bilayer α-In<sub>2</sub>Se<sub>3</sub> with AbBcA BaCcB stacking (tetrahedral sides facing away from each other), out-of-plane pressure of 2 GPa, stacking labeled bottom to top, anions in uppercase by rev-vdW-DF2 with spin-orbit coupling (remark: not checked against measurements; a layer's own planes slip at some shifts, so it may keep its form only by symmetry) -> difference in mean electrostatic potential at the atomic sites (upper layer minus lower) 51.2 mV
antiparallel bilayer SnS<sub>2</sub> with AbC AcB stacking, biaxial strain of -2%, stacking sequence read from the bottom up, capital letters denote anions by rev-vdW-DF2 with spin-orbit coupling (remark: not checked against measurements) -> difference in mean electrostatic potential at the atomic sites (upper layer minus lower) 12.8 mV